Calculated properties

- ZrAl3-type MgPd3, interstitial H: DFT-r2SCAN Eb of one added H atom 0.43 eV, ΔV_rel(H_i) 2.7 Å³, net cell magnetic moment change ΔM for one added H atom 0.00 μ_B